Co2Cu5 in R-3m | PBEsol | polycrystalline transverse sound velocity: 2.834 km/s | elastic Debye temperature θ_D: 424.5 K
spinel CdIn2O4 in Fd-3m, neutral sodium in an interstitial position (Na_i), 28-atom cell, chemical potentials of the pure elements | HSE06 (remark: doubtful: it includes the strain energy of another functional's geometry) | E_form: 1.03 eV
HfZr3C4 in R-3m, P substituting for C (next to 6 Zr), 1 in 16 | HSE06 | energy of substitution: -0.04 eV
Ta2Ru3Si2 in R3m, neutral Si vacancy (11-fold site), 28-atom cell, from the pure elements | PET-OMat-S (machine-learned potential) | E_form: 3.64 eV